Calculated properties

When a defect pair of In replacing Hf and N replacing O in baddeleyite-type HfO$_{2}$ (charge -1, spin 1/2, on the O site with 3 Hf at a mean 2.08 Å, about C1 symmetry, nucleus: O with 3 Hf at 2.04 to 2.14 Å, 2.81 Å from the atom with the most spin) is calculated with r2SCAN on HSE06 geometries (remark: this charge is never the stable one; in a test radical the isotropic part was over 25% off the all-electron value), the isotropic ¹⁷O hyperfine coupling a is -10.7 MHz and the axial ¹⁷O hyperfine coupling b (A∥ = a + 2b) is -5.84 MHz.